First-principles data

individual Cr adatom at the Pd(111) B-step with triangular microfacets by transition-state theory on RPBE with PBEsol's prefactor (remark: the same calculation in r2SCAN+rVV10 missed its lab check on barriers; the adatom is metastable, as it's lower once it enters or rearranges the surface; the slab's magnetism may be an artefact; the prefactor is assumed, and may be tenfold off) -> step-down rate per path via exchange with a step-edge atom at 25 °C 9.9e+09 s⁻¹, step-down rate per path via exchange with a step-edge atom at 100 °C 2.9e+10 s⁻¹, step-down rate per path via exchange with a step-edge atom at 250 °C 1e+11 s⁻¹
P21/c monoclinic phase of Hf0.5Zr0.5O2 with Ba dopants at 3.12% of cation sites and charge-neutralizing O vacancies at 1.56% of sites, clamped to the polar phase's (001) plane at -3% biaxial strain, in its own lowest orientation, one quasi-random Zr16Hf15BaO63 cell by DFT-LDA (remark: not checked against measurements) -> calculated band-gap energy (counting any defect levels) 3.67 eV